First-principles data

formula  case  functional  remark  result
a-SiO_x with x = 1.75 (simulation cell: Si40O70)  reaction Si-O + HF → Si-F + H-O of one molecule with one Si-O bond, at one 1.65 Å bond picked for a low transition state, with the attacked Si bonded to 3 O and 1 Si, and the leaving O to 2 Si at an angle of 135° to the bond, in the product  r2SCAN+rVV10  the glass is a bond-switching model  distance between the attacked Si and the leaving O 3.19 Å; distance of the molecule's fluorine atom from the attacked silicon atom 1.62 Å; distance between the F of the molecule and the transferred H 1.71 Å; O(leaving)–H(transferred) distance 0.97 Å
amorphous Al2SiO5  reaction Si-O + NH3 → Si-NH2 + H-O of one molecule with one Si-O bond, at one 1.6 Å bond picked for a low product, with the attacked Si bonded to 4 O, and the leaving O to 1 Si and 1 Al at an angle of 156° to the bond, in the product  r2SCAN+rVV10  a learned potential made the glass; other bonds change too  distance between the attacked Si and the leaving O 3.22 Å; distance of the molecule's nitrogen atom from the attacked silicon atom 1.80 Å; distance between the N of the molecule and the transferred H 2.46 Å; O(leaving)–H(transferred) distance 0.98 Å
non-crystalline Si2N2O  reaction Si-O + HCl → Si-Cl + H-O of one molecule with one Si-O bond, transition state for one representative 1.64 Å bond, attacked Si coordinated to 1 O and 3 N, leaving O coordinated to 2 Si at 126° to that bond  r2SCAN+rVV10  a learned potential made the glass  distance between the attacked Si and the leaving O 2.19 Å; distance of the molecule's chlorine atom from the attacked silicon atom 2.24 Å; distance between the Cl of the molecule and the transferred H 2.39 Å; O(leaving)–H(transferred) distance 0.97 Å
amorphous phosphosilicate with a 1:8 phosphorus-to-silicon atom ratio (represented by Si32P4O74)  reaction Si-O + HCl → Si-Cl + H-O of one molecule with one Si-O bond, transition state for one 1.63 Å Si–O bond chosen for a low TS energy, attacked Si bonded to 4 O, leaving O bonded to 2 Si with a bond angle of 127°  r2SCAN+rVV10  the glass is a bond-switching model  distance between the attacked Si and the leaving O 1.77 Å; distance of the molecule's chlorine atom from the attacked silicon atom 2.62 Å; distance between the Cl of the molecule and the transferred H 1.71 Å; O(leaving)–H(transferred) distance 1.07 Å